## rhombohedral bismuth(III) selenide (R3̄m, No. 166), Sn substitutional on Se, on the 6c site with 3 Bi neighbours at a mean 2.85 Å
G0W0 from r2SCAN + r2SCAN+rVV10 relaxation energies results
remark: spin-orbit coupling matters here, and is left out; not converged with the cell's size; not checked against measurements
(0/-1) defect level above the top of the valence band: 0.66 eV

## monoclinic HfO2 (P21/c), Nb on Hf's site next to interstitial H, net spin 1 μB at charge +1 and 0 μB at charge 0, in a metastable form at charge +1
HSE06 results
(+1/0) defect level above the top of the valence band: 3.53 eV
(+1/0) defect level below the bottom of the conduction band: 2.19 eV

## additional rhodium atom in the amorphous Al₃O₃N matrix, mean over cells' lowest sites
DD-PBE0 on r2SCAN geometries results
remark: not checked against measurements; a learned potential made the glass
(+2/+1) defect level above the top of the valence band: 2.29 eV
(+1/0) defect level above the top of the valence band: 3.58 eV
(0/-1) defect level above the top of the valence band: 4.07 eV

## orthorhombic silicon carbodiimide nitride (Aea2, No. 41), Ta at an interstitial site
r2SCAN with HSE06 band edges results
remark: a lower state may be missing; spin-orbit coupling matters here, and is left out; less sure for a partly filled d or f shell; a charge may not be stable; an unsure finite-size correction; the carriers may be the host's own; the host's gap may be too narrow
(+4/+3) defect level above the top of the valence band: 0.02 eV
(+4/+3) defect level below the bottom of the conduction band: 5.75 eV

## cubic ordered In₀.₂₅Al₀.₇₅P (P4̄3m, No. 215), Na substitutional on Al, an ordered alloy
HSE06 results
remark: a charge may not be stable; the host's gap may be too narrow
(+4/+1) defect level above the top of the valence band: 0.09 eV
(+4/+1) defect level below the bottom of the conduction band: 2.31 eV

## zinc-blende GaP (F-43m), Zr on Ga's site, in its lowest form at each charge
HSE06 results
remark: not checked against measurements
(+1/0) defect level above the top of the valence band: 1.30 eV
pressure coefficient of ε(+1/0) − EV: -5 meV/GPa
d(EC − ET)/dp, +1/0 level: -15 meV/GPa

## cubic ordered Mg₀.₂₅Zn₀.₇₅Se (P4̄3m, No. 215), Li substitutional on Zn, an ordered alloy
DD-RSH-CAM results
remark: a lower state may be missing; this method missed its lab check
(+1/-1) defect level above the top of the valence band: 0.50 eV
(+1/-1) defect level below the bottom of the conduction band: 2.87 eV

## zinc blende aluminum arsenide, Ti substitutional on Al, net spin 0 μB at charge +1 and 1 μB at charge 0
r²SCAN results
remark: this method missed its lab check
(+1/0) defect level above the top of the valence band: 0.75 eV
(+1/0) defect level below the bottom of the conduction band: 1.06 eV

## Cl_S(outer) in free-standing 1L TiS₃
HSE06 results
remark: depends on the cell's size; such values missed their lab check
(0/-1) defect level above the top of the valence band: 0.77 eV
(0/-1) defect level below the bottom of the conduction band: 0.32 eV
ε(0/-1) − E_vac: -4.99 eV

## zinc blende ZnS (F4̄3m, No. 216), Si substitutional on S
r2SCAN with HSE06 band edges + a polaron self-interaction correction results
remark: may be too deep; the host's gap may be too narrow
(-1/-2) defect level above the top of the valence band: 2.63 eV
(-1/-2) defect level below the bottom of the conduction band: 0.75 eV

## monoclinic zirconium dioxide, Se substitutional on O, on the O site with 4 Zr neighbours at a mean 2.21 Å, net spin 0 μB at charge +4 and 1 μB at charge +3, in a metastable form at charge +3
HISS results
remark: it has rearranged away from the named sites; one charge is never the lowest (negative U); this method missed its lab check
(+4/+3) defect level above the top of the valence band: 3.42 eV
(+4/+3) defect level below the bottom of the conduction band: 2.71 eV

## cubic ordered AlSb₀.₁₂₅As₀.₈₇₅ (F4̄3m, No. 216), Ag substitutional on Al, an ordered alloy, on the 16e site with 4 As neighbours at a mean 2.48 Å
DD-RSH-CAM results
remark: may be too deep; less sure for a partly filled d or f shell
(0/-1) defect level above the top of the valence band: 0.45 eV
(0/-1) defect level below the bottom of the conduction band: 1.33 eV
(-1/-2) defect level above the top of the valence band: 0.98 eV
(-1/-2) defect level below the bottom of the conduction band: 0.80 eV